First-principles data

1. V_O+H near the interface of the HfO2/SiO2/Si(001) stack, 0.1 Å into the amorphous SiO2 from interface 1, the upper (001) face of Si against SiO2: DFT-r2SCAN (remark: one site in one model; not checked against measurements) binding energy (positive = bound) relative to interstitial H located 6.5 Å into the Si, with the Fermi level at the Si valence band maximum 0.74 eV, binding energy Eb vs. H_i located 6.5 Å into the Si (EF at mid-gap of Si, positive = bound) 0.74 eV, binding energy EB in the n-type limit (EF at the Si CBM, reference: H interstitial 6.5 Å into the Si, positive means bound) 0.70 eV